First-principles data

amorphous ZrSiO4 network, one Kr atom, at one cell's bottleneck, in a ring of 1 Zr, 6 Si and 7 O atoms, centred 1.67 Å from the nearest atom of the undisturbed glass, closest contact Kr to O 2.67 Å, at the transition state
functional: r2SCAN+rVV10
remark: a learned potential made the glass
Bader effective charge of krypton: 0.02 e
maximum host-atom displacement: 1.03 Å
glass strain energy: 1.22 eV